Computed values

crystal	space group	theory	remark	average W-site bond length (4 nearest neighbors) [Å]
WGeO4	P4/mmm	PBE	doubtful	2.102